Simulation summary

According to ωB97M-V//r²SCAN+rVV10, AlCl3 adsorbed on 4H-SiC(0001), with one OH on each top Si atom (coverage 1.02 per nm², intact) (remark: not checked against measurements; an idealized termination) has an E<sub>ads</sub> (vs. ½ Al<sub>2</sub>Cl<sub>6</sub>) of -1.06 eV.
At the rev-vdW-DF2//r²SCAN+rVV10 level, the reaction GaCH3(g) → GaCH3* (adsorption of a growth species) on clean GaAs(001) with α-type c(4×4) reconstruction (1.28 nm² simulation cell) (remark: not checked against measurements; a bond of the slab itself opens) shows an energy of the adsorbed system relative to the separated surface and adsorbate of -2.00 eV.
According to ωB97M-V//r²SCAN+rVV10, AlCl₃ on a GaN(101̄0) slab terminated by one OH per top Ga atom and one H per top N atom (non-dissociative adsorption, θ = 1.01 nm⁻²) (remark: not checked against measurements; at best metastable, as a reacted form is lower in r2SCAN+rVV10) has an E<sub>ads</sub> (vs. ½ Al<sub>2</sub>Cl<sub>6</sub>) of -1.71 eV.
At the RPBE-D3//r²SCAN+rVV10 level, BH<sub>3</sub> on α-quartz SiO<sub>2</sub>(0001) with 9.7 geminal silanols per nm² (molecular adsorption, coverage 0.70 nm⁻²) (remark: the same calculation in r2SCAN+rVV10 missed its lab check) shows an E<sub>ads</sub> (vs. ½ B<sub>2</sub>H<sub>6</sub>) of 0.28 eV.